DFT results

According to r2SCAN meta-GGA, IrRh₂Co₄Ni (I4/mmm) has a magnetization M of 1.43 Bohr magnetons per atom.
According to r2SCAN meta-GGA, a neutral Cu interstitial (Cuᵢ) in Ag₈Cu (P3̄m1) (supercell of 36 atoms) has an electronic density of states near the Fermi level (within about 0.4 eV) of 0.268 states/eV per atom.